Calculated properties

WC gives sinoite (disilicon dinitride oxide) ((100) biaxial strain, ε = +1%) an electron band mass of 0.51 m₀. EAM (force field) gives Mo3Ta5 (space group R32) (remark: without LO-TO splitting) a highest-frequency Γ mode without LO–TO splitting of 280 cm-1. LDA gives BaRuBi2 (space group I4/mmm) a theoretical E_gap of 0.00 eV. PET-OMAD-S+D3(BJ) (machine-learned potential) gives YSc2Al3N6 (space group Amm2) a lowest optical phonon frequency at Γ (imaginary shown as negative) of -189.8 cm-1. PET-OMAD-S+D3(BJ) (machine-learned potential) predicts that LuO8V2Y (space group I-4m2) has an atomic volume of 12.8 Å^3/atom. PBEsol predicts that Fe2IrNi2Pt3 (space group Pmmm) has an atomic volume of 13.1 Å^3/atom. PBEsol predicts that GaGe2S5Sb (space group P3m1) has a theoretical smallest direct gap of 0.552 eV. PBE gives CGaGeTa (space group P3m1) ((0001) biaxial strain, ε = +2%) a D(E) averaged from about 0.2 eV below to about 0.2 eV above EF of 0.461 states/eV per atom, a strain energy of 7.912 meV per atom and an average in-plane normal stress (+ tensile, − compressive) of 3.629 GPa.